DFT results

Task: estimate the r²SCAN result for a neutral indium vacancy defect (13-fold site) in Zr4MoIn3 [No. 123] (32-atom cell).
Answer: average displacement of first-nearest-neighbor atoms away from the defect site -0.045 Å and largest host-atom relaxation distance 0.177 Å

Task: estimate the r²SCAN result for a neutral Ca vacancy in Ca2Ga5Al3 [P-4m2] (30-atom cell).
Answer: average displacement of first-nearest-neighbor atoms away from the defect site -0.023 Å and largest host-atom relaxation distance 0.067 Å

Task: estimate the r²SCAN result for a neutral tellurium vacancy defect (site 1 of 3) in Cd8Se3Te5 [No. 8] (32-atom cell).
Answer: average displacement of first-nearest-neighbor atoms away from the defect site -0.373 Å and largest host-atom relaxation distance 0.876 Å

Task: estimate the r²SCAN result for a neutral tellurium vacancy defect (site 5 of 6) in CdZn5Te6 [No. 156] (36-atom cell).
Answer: average displacement of first-nearest-neighbor atoms away from the defect site -0.053 Å and largest host-atom relaxation distance 1.142 Å

Q: What does HSE give for a neutral S vacancy (site 5 of 6) in Zn4S3Te [R3m] (48-atom cell)?
A: The average displacement of first-nearest-neighbor atoms away from the defect site is -0.198 Å and the largest host-atom relaxation distance is 0.744 Å.

Q: What does r²SCAN give for a neutral Fe vacancy in CaFeO2Cl [C2/m] (30-atom cell) (remark: not the ground state)?
A: The average displacement of first-nearest-neighbor atoms away from the defect site is 0.189 Å and the largest host-atom relaxation distance is 0.305 Å.

Task: estimate the r²SCAN result for a neutral antimony vacancy defect (8-fold site) in RbMg4Sb3 [No. 166] (32-atom cell).
Answer: average displacement of first-nearest-neighbor atoms away from the defect site -0.085 Å and largest host-atom relaxation distance 0.164 Å

Q: What does r²SCAN give for a neutral titanium vacancy defect (14-fold site) in ScTi4Rh5 [No. 123] (40-atom cell)?
A: The average displacement of first-nearest-neighbor atoms away from the defect site is -0.045 Å and the largest host-atom relaxation distance is 0.150 Å.

Task: estimate the r²SCAN result for a neutral S vacancy in Zr2AgS4 [I41/amd] (28-atom cell).
Answer: average displacement of first-nearest-neighbor atoms away from the defect site -0.412 Å and largest host-atom relaxation distance 1.865 Å

Q: What does r²SCAN give for neutral copper on the nickel site in Ni2Cu7 [No. 189] (27-atom cell)?
A: The average displacement of first-nearest-neighbor atoms away from the defect site is 0.011 Å and the largest host-atom relaxation distance is 0.013 Å.

Task: estimate the r²SCAN result for a neutral phosphorus vacancy defect (site 4 of 7) in In2Ga2Al3P7 [No. 160] (42-atom cell).
Answer: average displacement of first-nearest-neighbor atoms away from the defect site -0.156 Å and largest host-atom relaxation distance 0.736 Å

Q: What does r²SCAN give for neutral titanium on the molybdenum site in TiMoAlN [No. 164] (32-atom cell)?
A: The average displacement of first-nearest-neighbor atoms away from the defect site is 0.000 Å and the largest host-atom relaxation distance is 0.044 Å.

Task: estimate the r²SCAN+D3(BJ) result for a neutral molybdenum vacancy defect (next to 6 S) in NbMo3S7Se [No. 8] (24-atom cell) (remark: doubtful: the cell, or its vacuum, may be too small for this result).
Answer: average displacement of first-nearest-neighbor atoms away from the defect site 0.122 Å and largest host-atom relaxation distance 0.633 Å

Task: estimate the r²SCAN result for a neutral carbon vacancy defect (next to 1 V and 5 Zr) in Zr3V2C5 [No. 12] (30-atom cell).
Answer: average displacement of first-nearest-neighbor atoms away from the defect site 0.089 Å and largest host-atom relaxation distance 0.249 Å

Q: What does r²SCAN give for a neutral Cd vacancy (site 2 of 2) in Cd2SnGeAs4 [I-4] (32-atom cell)?
A: The average displacement of first-nearest-neighbor atoms away from the defect site is -0.262 Å and the largest host-atom relaxation distance is 0.290 Å.

Q: What does r²SCAN give for a neutral potassium vacancy defect (site 2 of 3) in K3AlO3 [No. 12] (28-atom cell)?
A: The average displacement of first-nearest-neighbor atoms away from the defect site is 0.167 Å and the largest host-atom relaxation distance is 0.318 Å.